Simulation summary

compound  space group  system  theory  remark  result
Cs3CoCl5  I4/mcm  neutral Li interstitial, 36-atom cell  DD-RSH-CAM  -  calculated E_LUMO − E_HOMO 3.807 eV; total spin moment per cell 11 μB; highest spin moment of any atom 2.801 μB
Ga7P3As2Sb2  Cm  -  LDA  -  calculated E_LUMO − E_HOMO 0.000 eV
cinnabar mercury(II) telluride  -  Sn_Hg, 1 in every 12 substituted  PBEsol  -  calculated E_LUMO − E_HOMO 0.078 eV
USb2O6  C2/m  neutral O vacancy (next to 1 Sb), 36-atom cell  DD-r²SCANH  -  calculated E_LUMO − E_HOMO 1.631 eV
Mo2S3Se  R3m  neutral Mo vacancy (site 4 of 4), 36-atom cell  r²SCAN+D3(BJ)  -  calculated E_LUMO − E_HOMO 0.000 eV
TlSe-type indium(II) telluride  -  -  TM  -  calculated E_LUMO − E_HOMO 0.103 eV
PdP2  Pa-3  Ag substituting for Pd, 25% Ag  r²SCAN  -  calculated E_LUMO − E_HOMO 0.000 eV
hafnium platinum germanide (HfPtGe)  Pnma  Sn_Ge, 1 in every 8 substituted  HSE06  -  calculated E_LUMO − E_HOMO 0.000 eV
Ga3AlN2P2  Amm2  Hg_Al, 1 in every 4 substituted  HSE06  -  calculated E_LUMO − E_HOMO 0.000 eV
hafnium tin platinum sulfide (HfSn2Pt2S10)  P3m1  Sb_Sn (site 1 of 2), 1 in every 6 substituted  optB88-vdW  -  calculated E_LUMO − E_HOMO 0.000 eV
YSc5InN7  R3m  Mn substituting for Sc (site 2 of 5), 1 in 15  DD-PBE0  -  calculated E_LUMO − E_HOMO 0.676 eV; total spin moment per cell 4 μB; highest spin moment of any atom 3.556 μB
galena (lead sulphide)  -  Ir_Pb, 3.7% Ir-doped  HSE06  -  calculated E_LUMO − E_HOMO 0.000 eV
PdSe6Br2  P-1  S_Br, 1 in every 6 substituted  HSE06+D3(BJ)  -  calculated E_LUMO − E_HOMO 0.714 eV; total spin moment per cell 1 μB; highest spin moment of any atom 0.334 μB
In5Ga3Te4Se4  Pm  S_Te (site 4 of 4), 1 in every 8 substituted  HSE03  -  calculated E_LUMO − E_HOMO 0.846 eV
Pb3CdSeTe3  Pmmm  -  r²SCAN  -  calculated E_LUMO − E_HOMO 0.000 eV
In6PSb5  Cm  P_Sb (q = 0) (site 2 of 5), 36 atoms per supercell  HSE06  -  calculated E_LUMO − E_HOMO 0.020 eV
AgCd2GaS4  Pmn21  Co substituting for Ga, 1 in 4  r²SCAN  -  calculated E_LUMO − E_HOMO 0.249 eV
indium gallium antimonide (In3Ga2Sb5)  Cm  Si_Ga, 1 in every 6 substituted  r²SCAN+D3(BJ)-ATM+SOC  -  calculated E_LUMO − E_HOMO 0.000 eV
Zr2N2O  C2/m  neutral Zr vacancy (5-fold site), 30-atom cell  HSE06  -  calculated E_LUMO − E_HOMO 1.342 eV; total spin moment per cell 2 μB; highest spin moment of any atom 0.470 μB
Ba2CaCr2O6  I4/mmm  neutral O vacancy (next to 1 Cr), 44-atom cell  PBEsol  doubtful: the moment doesn't fit the electron count, so bands are partly filled on this k-mesh  calculated E_LUMO − E_HOMO 0.000 eV
Ga4Al3AsSb6  P1  As_Al (q = 0) (site 1 of 3), 42 atoms per supercell  HSE12s  -  calculated E_LUMO − E_HOMO 0.000 eV; total spin moment per cell 0.002 μB; highest spin moment of any atom 0.000 μB
altaite (lead monotelluride)  -  Pt_Pb, 1 in every 16 substituted  LDA  -  calculated E_LUMO − E_HOMO 0.000 eV
Cu2HgSnSSe3  Cm  Bi_Se (site 1 of 2), 1 in every 12 substituted  PBEsol  -  calculated E_LUMO − E_HOMO 0.000 eV
HfZr4Zn5 intermetallic  P4/mmm  Ta_Hf, 1 in every 4 substituted  HSE06  -  calculated E_LUMO − E_HOMO 0.000 eV
β′-MoO3  P21/c  Cu substituting for Mo (site 2 of 2), 1 in 8  PBEsol  -  calculated E_LUMO − E_HOMO 0.000 eV
PbSi2C3  P3m1  -  AM05  -  calculated E_LUMO − E_HOMO 0.000 eV
GaS  R-3m  Cr substituting for S, 12.5% Cr  rVV10  -  calculated E_LUMO − E_HOMO 0.000 eV
silicon(IV) oxide  P1  Mg_Si (site 2 of 4), 1 in every 8 substituted  DD-RSH-CAM  -  calculated E_LUMO − E_HOMO 6.034 eV; total spin moment per cell 2 μB; highest spin moment of any atom 0.769 μB
SnPt2S2Se4  P3m1  v_Se (q = 0) (site 2 of 4), 36 atoms per supercell  HSE06+D3(BJ)  -  calculated E_LUMO − E_HOMO 0.180 eV
monoclinic double perovskite Sr2InNbO6  -  Zr_Nb, 1 in every 4 substituted  r²SCAN50  -  calculated E_LUMO − E_HOMO 0.000 eV; total spin moment per cell 1 μB; highest spin moment of any atom 0.195 μB
BaH2TeO2F4  Pmn21  Al substituting for Te, 1 in 4  RS-DDH  -  calculated E_LUMO − E_HOMO 3.808 eV; total spin moment per cell 1 μB; highest spin moment of any atom 0.185 μB
silicon monophosphide  P-3m1  In_Si, 1 in every 18 substituted  rVV10  -  calculated E_LUMO − E_HOMO 0.000 eV